Computed values

Mg3Si9B36C [R3m], n-type conduction
functional: r²SCAN + SOC
S (900 K, doping 1e+18 cm⁻³): -628 μV K⁻¹
S (900 K, doping 1e+19 cm⁻³): -440 μV K⁻¹
S (900 K, doping 1e+20 cm⁻³): -248 μV K⁻¹
S (900 K, doping 1e+21 cm⁻³): -96 μV K⁻¹

Nb2NiRuSn2 [I-42d], n-type conduction
functional: r²SCAN + SOC
remark: The undoped crystal's own electrons and holes change the coefficient by 10 μV/K or more up to 10¹⁹ per cm³ at 600 K and up to 10²⁰ at 900 K, and the second set's often at heavier doping and lower temperature too. Those values hang on the gap, and on giving electrons and holes the same relaxation time. HSE06 gives these bands a gap of 0.58 eV
S (900 K, doping 1e+18 cm⁻³): -59 μV K⁻¹
S (900 K, doping 1e+19 cm⁻³): -146 μV K⁻¹
S (900 K, doping 1e+20 cm⁻³): -268 μV K⁻¹
S (900 K, doping 1e+21 cm⁻³): -123 μV K⁻¹

Bi14Mo5O36 [C2], n-type conduction
functional: r²SCAN + SOC
remark: The electrons are so heavy that they may hop rather than move in bands, which the calculation assumes
S (900 K, doping 1e+18 cm⁻³): -741 μV K⁻¹
S (900 K, doping 1e+19 cm⁻³): -542 μV K⁻¹
S (900 K, doping 1e+20 cm⁻³): -344 μV K⁻¹
S (900 K, doping 1e+21 cm⁻³): -143 μV K⁻¹

AgBi2CuO2Se2 [P-4m2], mobile holes (h⁺)
functional: r²SCAN + SOC
remark: The undoped crystal's own electrons and holes change the coefficient by 10 μV/K or more up to 10¹⁹ per cm³ at 600 K and up to 10²⁰ at 900 K, and the second set's often at heavier doping and lower temperature too. Those values, of which some even have their sign reversed, hang on the gap, and on giving electrons and holes the same relaxation time. r2SCAN usually makes a gap too narrow. HSE06 gives these bands a gap of 0.83 eV
S (900 K, doping 1e+18 cm⁻³): -136 μV K⁻¹
S (900 K, doping 1e+19 cm⁻³): -33 μV K⁻¹
S (900 K, doping 1e+20 cm⁻³): 333 μV K⁻¹
S (900 K, doping 1e+21 cm⁻³): 188 μV K⁻¹

pyrite-type nickel diarsenide, mobile holes (h⁺)
functional: HSE06 + SOC
S (900 K, doping 1e+18 cm⁻³): 53 μV K⁻¹
S (900 K, doping 1e+19 cm⁻³): 53 μV K⁻¹
S (900 K, doping 1e+20 cm⁻³): 55 μV K⁻¹
S (900 K, doping 1e+21 cm⁻³): 61 μV K⁻¹

Al2Te5 [C2/m], n-type conduction
functional: HSE06 + SOC
S (900 K, doping 1e+18 cm⁻³): -616 μV K⁻¹
S (900 K, doping 1e+19 cm⁻³): -419 μV K⁻¹
S (900 K, doping 1e+20 cm⁻³): -235 μV K⁻¹
S (900 K, doping 1e+21 cm⁻³): -106 μV K⁻¹

olivine-type Ca2GeS4, n-type conduction
functional: r²SCAN + SOC
S (900 K, doping 1e+18 cm⁻³): -704 μV K⁻¹
S (900 K, doping 1e+19 cm⁻³): -506 μV K⁻¹
S (900 K, doping 1e+20 cm⁻³): -308 μV K⁻¹
S (900 K, doping 1e+21 cm⁻³): -119 μV K⁻¹

wurtzite-stannite copper cadmium germanium sulfide [Pmn2_1], n-type conduction
functional: HSE06 + SOC
S (900 K, doping 1e+18 cm⁻³): -429 μV K⁻¹
S (900 K, doping 1e+19 cm⁻³): -238 μV K⁻¹
S (900 K, doping 1e+20 cm⁻³): -94 μV K⁻¹

Er2O2S (erbium oxysulphide) [P-3m1], n-type conduction
functional: r²SCAN + SOC
S (900 K, doping 1e+18 cm⁻³): -658 μV K⁻¹
S (900 K, doping 1e+19 cm⁻³): -460 μV K⁻¹
S (900 K, doping 1e+20 cm⁻³): -268 μV K⁻¹
S (900 K, doping 1e+21 cm⁻³): -113 μV K⁻¹

Ba2SrBi2 [Cmc2_1], n-type conduction
functional: HSE06 + SOC
S (900 K, doping 1e+18 cm⁻³): -508 μV K⁻¹
S (900 K, doping 1e+19 cm⁻³): -344 μV K⁻¹
S (900 K, doping 1e+20 cm⁻³): -167 μV K⁻¹
S (900 K, doping 1e+21 cm⁻³): -64 μV K⁻¹

SrCa4Te5 [I4/mmm], electrons
functional: r²SCAN + SOC
S (900 K, doping 1e+18 cm⁻³): -626 μV K⁻¹
S (900 K, doping 1e+19 cm⁻³): -429 μV K⁻¹
S (900 K, doping 1e+20 cm⁻³): -236 μV K⁻¹
S (900 K, doping 1e+21 cm⁻³): -82 μV K⁻¹

TlSn2Br5 [I4/mcm], mobile holes (h⁺)
functional: HSE06 + SOC
S (900 K, doping 1e+18 cm⁻³): 771 μV K⁻¹
S (900 K, doping 1e+19 cm⁻³): 572 μV K⁻¹
S (900 K, doping 1e+20 cm⁻³): 374 μV K⁻¹
S (900 K, doping 1e+21 cm⁻³): 179 μV K⁻¹